Task: estimate the r2SCAN+rVV10 result for tetragonal AlCuGeTe₄ (I4̄).
Answer: cV(298 K) 0.246 J/(g K)